{"compound": "4H-SiC", "space_group": "P63mc", "system": "C on Si's site, 4H polytype, charge 0, C3v symmetry", "method": "RPBE at r²SCAN's lattice", "interatomic distance d_C–C from the defect C, averaged over 4 adjacent C atoms [Å]": 1.668}